Computed values

[r²SCAN+rVV10] Sc2GeSe4 (R3m, #160), arsenic incorporated on the selenium sublattice (As_Se) (site 1 of 4), sublattice concentration 1/16: ΔE_sub = 1.21 eV
[SG4] Ti2NiAs (P21/m, #11), (010) surface, 3.6 Å thick film: density of states within about 0.2 eV of the Fermi energy = 1.469 states/eV per atom
[MACE-MPA-0 (machine-learned potential)] AgGe2As3 (Cc): VRH shear modulus G = 12.51 GPa, VRH-averaged elastic modulus E = 34.58 GPa, Poisson's ratio (Hill) = 0.382, aggregate compressional wave velocity VP = 3.484 km/s, shear sound speed (polycrystalline) = 1.523 km/s, ΘD (elastic) = 176.2 K
[HSE06] BaPd6Si4 (P-6m2, #187), neutral palladium-site vacancy (V_Pd) (11-fold site), 33-atom host supercell, chemical potentials taken from the elemental phases (remark: doubtful: it includes the strain energy of another functional's geometry): defect formation enthalpy ΔHf = 2.34 eV
[vdW-DF-cx] TaPt2 (Immm), (110) surface, 11.4 Å film: vacuum work function = 4.69 eV
[r²SCAN+D3(BJ)-ATM] BaIr2Sn2 (P4/nmm, #129), (100) surface, 4.5 Å thick film: surface energy per unit area = 0.93 J m⁻²
[HSE06] NaSrLaBr6 (P3, #143), neutral sodium self-interstitial (Na_i), 27-atom simulation cell: calculated largest energy gap near the Fermi level = 4.703 eV, calculated energy separation between the highest filled and lowest empty states = 0.233 eV, total spin magnetic moment of the cell = 1 Bohr magnetons, maximum local spin moment = 0.301 Bohr magnetons
[r2SCAN] dibarium silicide (Pnma, #62), (001) surface, 14.9 Å thick film: mean distance to the closest neighbouring atom = 3.309 Å, vertical distance between the film's topmost and bottommost nuclei = 13.51 Å, shortest interatomic distance = 3.233 Å
[PBEsol] Cd2HgZn5S8 (P1), neutral Zn vacancy (site 1 of 5), 32-atom cell: calculated largest energy gap near the Fermi level = 1.367 eV, calculated energy separation between the highest filled and lowest empty states = 0.000 eV
[BEEF-vdW] NbMo15 (Pm-3m, #221): density of states within about 0.4 eV of the Fermi energy = 0.629 states/eV per atom
[HSE06] HfZr2SiC4 (P3m1): calculated largest energy gap near the Fermi level = 1.425 eV, calculated energy separation between the highest filled and lowest empty states = 1.425 eV
[HSE06+D3(BJ)] ZrNbTe4 (C2/m), neutral Nb vacancy, 36-atom cell, from the pure elements (remark: doubtful: it includes the strain energy of another functional's geometry): defect formation enthalpy ΔHf = 3.04 eV
[PBEsol] Hg3Zn3Se2Te4 (Cm, #8), neutral selenium-site vacancy (V_Se) (site 1 of 2), 36-atom host supercell, chemical potentials taken from the elemental phases: defect formation enthalpy ΔHf = 1.78 eV
[PET-OMAD-S (machine-learned potential)] yttrium hypocarbide electride, (11-20) surface, 10.7 Å thick film: surface energy per unit area = 1.12 J m⁻²
[PBEsol] WSiO4 (I41md, #109): E_form = -2.20 eV/atom
[PBEsol] rock-salt scandium monoselenide, (110) surface, 9.5 Å thick film: density of states within about 0.2 eV of the Fermi energy = 0.737 states/eV per atom